B3LYP-D4/C-PCM gives the fourth intermediate in the aqueous cleavage of the Si-N bond of SiF3-N(SiH3)2 (a cluster model of silicon nitride) by water (2 further explicit waters, in pure water, associative path; at this point: adduct) a Si-N distance (bond to the leaving group) of 1.968 Å, a Si-O distance (new bond) of 1.656 Å and an angle between the new bond and the bond to the leaving group of 87 degrees.

B3LYP-D4/C-PCM predicts that the first activated complex in the rupture of the Si–N bond of SiF$_3$–NHSiF$_3$ (a cluster mimicking silicon nitride) by OH⁻ in aqueous medium (3 further explicit waters, etchant at 1 mol/L, associative path; at this point: Si-O forms and 2 H transfers) has a Si-N distance (bond to the leaving group) of 1.694 Å, a magnitude of the imaginary frequency of 1106 cm-1, a Si-O distance (forming bond) of 1.922 Å and an angle between the forming bond and the bond to the leaving group of 91 degrees.

B3LYP-D4/C-PCM gives TS2 for Si–N bond cleavage in Si(CH$_3$)(OH)$_2$-NHSiH$_3$ (SiCN cluster model) by aqueous H$_2$PO$_4$⁻ (3 further explicit waters, etchant at 1 mol/L, associative path; at this point: Si-N breaks) a Si-N distance (bond to the leaving group) of 2.288 Å and a magnitude of the imaginary frequency of 57 cm-1.

B3LYP-D4/C-PCM predicts that the first activated complex in the rupture of the Si–N bond of Si(NH$_2$)$_3$–NH$_2$ (a cluster mimicking silicon nitride) by OH⁻ in aqueous medium (no further explicit waters, etchant at 1 mol/L, associative path; at this point: Si-O forms) has a Si-N distance (bond to the leaving group) of 1.744 Å, a magnitude of the imaginary frequency of 164 cm-1, a Si-O distance (forming bond) of 2.516 Å and an angle between the forming bond and the bond to the leaving group of 79 degrees.

B3LYP-D4/C-PCM gives the second TS of Si-N bond scission by H$_3$PO$_4$ in aqueous solution (Si(NHSiH$_3$)(NH$_2$)$_2$-NH$_2$ cluster model of silicon nitride) (3 further explicit waters, etchant at 1 mol/L, associative path; at this point: 2 H transfers) a Si-N distance (bond to the leaving group) of 1.769 Å.

B3LYP-D4/C-PCM predicts that the initial intermediate of acidic (H$_3$O⁺) hydrolysis of the Si-N bond in the silicon nitride cluster Si(NH$_2$)$_3$-NH$_2$ in water (1 further explicit water, etchant at 1 mol/L, associative path; at this point: adduct) has a Si-N distance (bond to the leaving group) of 1.957 Å, a Si-O distance (new bond) of 2.010 Å and an angle between the new bond and the bond to the leaving group of 178 degrees.

B3LYP-D4/C-PCM gives the intermediate in the aqueous cleavage of the Si-N bond of Si(NH2)3-NH2 (a cluster model of silicon nitride) by acid hydrolysis with H3O⁺ (no further explicit waters, etchant at 1 mol/L, associative path; at this point: adduct) a Si-N distance (bond to the leaving group) of 1.963 Å, a Si-O distance (new bond) of 1.682 Å and an angle between the new bond and the bond to the leaving group of 87 degrees.

B3LYP-D4/C-PCM gives the third transition state in the aqueous cleavage of the Si-N bond of SiF3-NHBH2 (a cluster model of SiBN) by water (helped by H3PO4) (3 further explicit waters, etchant at 1 mol/L, associative path; at this point: H transfer) a Si-N distance (bond to the leaving group) of 1.826 Å and a magnitude of the imaginary frequency of 778 cm-1.

B3LYP-D4/C-PCM gives the second transition state in the aqueous cleavage of the Si-N bond of Si(OH)3-NHSi(OH)3 (a cluster model of silicon nitride) by H2PO4⁻ (3 further explicit waters, etchant at 1 mol/L, associative path; at this point: Si-N breaks) a Si-N distance (bond to the leaving group) of 2.563 Å and a magnitude of the imaginary frequency of 108 cm-1.

B3LYP-D4/C-PCM gives the third transition state in the aqueous cleavage of the Si-N bond of Si(NH2)3-NHSiH3 (a cluster model of silicon nitride) by HF with H3PO4 (3 further explicit waters, etchant at 1 mol/L, its parts already together, associative path; at this point: Si-O forms and H transfer) a Si-N distance (bond to the leaving group) of 1.712 Å, a magnitude of the imaginary frequency of 100 cm-1, a Si-O distance (forming bond) of 2.810 Å and an angle between the forming bond and the bond to the leaving group of 172 degrees.

B3LYP-D4/C-PCM predicts that the second intermediate in the aqueous cleavage of the Si-N bond of Si(OPO(OH)2)(OH)2-NHSiH3 (a cluster model of nitride in phosphoric acid) by HF with H3PO4 (3 further explicit waters, etchant at 1 mol/L, its parts already together, associative path; at this point: adduct) has a Si-N distance (bond to the leaving group) of 1.976 Å, a Si-F distance (new bond) of 1.688 Å and an angle between the new bond and the bond to the leaving group of 89 degrees.

B3LYP-D4/C-PCM gives the second transition state in the aqueous cleavage of the Si-N bond of Si(OSiH3)3-NHSiH3 (a cluster model of silicon oxynitride) by HF2⁻ with NH4⁺ (3 further explicit waters, etchant at 1 mol/L, its parts already together, associative path; at this point: H transfer) a Si-N distance (bond to the leaving group) of 1.803 Å and a magnitude of the imaginary frequency of 964 cm-1.

B3LYP-D4/C-PCM predicts that the fourth transition state in the aqueous cleavage of the Si-N bond of Si(NHSiH3)2(NH2)-NHSiH3 (a cluster model of silicon nitride) by HF2⁻ with NH4⁺ (3 further explicit waters, etchant at 1 mol/L, its parts already together, associative path; at this point: Si-N breaks) has a Si-N distance (bond to the leaving group) of 2.594 Å and a magnitude of the imaginary frequency of 98 cm-1.

B3LYP-D4/C-PCM gives the initial TS of Si-N bond breaking in Si(NH$_2$)$_2$F-N(SiH$_3$)$_2$ (silicon nitride cluster model) by OH⁻ in the presence of N(CH$_3$)$_4$⁺ in aqueous solution (3 further explicit waters, etchant at 1 mol/L, its parts already together, associative path; at this point: Si-O forms and H transfer) a Si-N distance (bond to the leaving group) of 1.741 Å, a magnitude of the imaginary frequency of 86 cm-1, a Si-O distance (forming bond) of 2.468 Å and an angle between the forming bond and the bond to the leaving group of 84 degrees.

B3LYP-D4/C-PCM predicts that the fifth intermediate in the aqueous cleavage of the Si-N bond of Si(NHSiH3)(NH2)2-NH2 (a cluster model of silicon nitride) by two HF (3 further explicit waters, etchant at 1 mol/L, its parts already together, associative path; at this point: adduct) has a Si-N distance (bond to the leaving group) of 1.985 Å.

B3LYP-D4/C-PCM predicts that the first transition state in the aqueous cleavage of the Si-N bond of SiF2-NH in the ring SiF2NH(SiH2NH)3 (a cluster model of silicon nitride) by HF (3 further explicit waters, etchant at 1 mol/L, associative path; at this point: Si-F forms and H transfer) has a Si-N distance (bond to the leaving group) of 1.703 Å, a magnitude of the imaginary frequency of 179 cm-1, a Si-F distance (forming bond) of 2.385 Å and an angle between the forming bond and the bond to the leaving group of 82 degrees.

B3LYP-D4/C-PCM predicts that the first transition state in the aqueous cleavage of the Si-N bond of Si(OH)3-NHSi(NH2)3 (a cluster model of silicon nitride) by HF (3 further explicit waters, etchant at 1 mol/L, associative path; at this point: Si-F forms) has a Si-N distance (bond to the leaving group) of 1.870 Å, a magnitude of the imaginary frequency of 182 cm-1, a Si-F distance (forming bond) of 2.336 Å and an angle between the forming bond and the bond to the leaving group of 180 degrees.

B3LYP-D4/C-PCM gives the first intermediate in the aqueous cleavage of the Si-N bond of SiCl(OH)2-NHSiH3 (a cluster model of nitride with leftover Cl) by HF2⁻ with NH4⁺ (3 further explicit waters, etchant at 1 mol/L, its parts already together, associative path; at this point: adduct) a Si-N distance (bond to the leaving group) of 1.746 Å, a Si-F distance (new bond) of 1.737 Å and an angle between the new bond and the bond to the leaving group of 90 degrees.

B3LYP-D4/C-PCM gives the third intermediate in the aqueous cleavage of the Si-N bond of Si(NHSiH3)2(NH2)-NHSiH3 (a cluster model of silicon nitride) by HF with HCl (3 further explicit waters, etchant at 1 mol/L, its parts already together, associative path; at this point: adduct) a Si-N distance (bond to the leaving group) of 1.860 Å, a Si-F distance (new bond) of 1.731 Å and an angle between the new bond and the bond to the leaving group of 89 degrees.

B3LYP-D4/C-PCM predicts that the second transition state in the aqueous cleavage of the Si-N bond of SiCl(OH)2-NHSiH3 (a cluster model of nitride with leftover Cl) by HO2⁻ (keeping its O-O bond) (3 further explicit waters, etchant at 1 mol/L, associative path; at this point: H transfer) has a Si-N distance (bond to the leaving group) of 1.816 Å and a magnitude of the imaginary frequency of 510 cm-1.

B3LYP-D4/C-PCM predicts that TS3 for Si–N cleavage in SiF$_3$-N(SiH$_3$)$_2$ (Si3N4 cluster model) by OH⁻ in water (4 further explicit waters, etchant at 1 mol/L, associative path; at this point: Si-N breaks and 2 H transfers) has a Si-N distance (bond to the leaving group) of 1.959 Å and a magnitude of the imaginary frequency of 776 cm-1.

B3LYP-D4/C-PCM predicts that the second intermediate in the aqueous cleavage of the Si-N bond of SiCl(OH)2-NHSiH3 (a cluster model of nitride with leftover Cl) by F⁻ (3 further explicit waters, etchant at 1 mol/L, associative path; at this point: adduct) has a Si-N distance (bond to the leaving group) of 1.918 Å, a Si-F distance (new bond) of 1.634 Å and an angle between the new bond and the bond to the leaving group of 89 degrees.

B3LYP-D4/C-PCM predicts that the first intermediate in the aqueous cleavage of the Si-N bond of Si(NH2)3-NH2 (a cluster model of silicon nitride) by F⁻ (4 further explicit waters, etchant at 1 mol/L, associative path; at this point: adduct) has a Si-N distance (bond to the leaving group) of 1.777 Å, a Si-F distance (new bond) of 1.790 Å and an angle between the new bond and the bond to the leaving group of 88 degrees.

B3LYP-D4/C-PCM gives the TS3 structure for aqueous F⁻ cleavage of the Si-N bond of the SiBN cluster model SiF$_3$-NHBH$_2$ (3 further explicit waters, etchant at 1 mol/L, associative path; at this point: Si-N breaks and 3 H transfers) a Si-N distance (bond to the leaving group) of 1.921 Å and a magnitude of the imaginary frequency of 547 cm-1.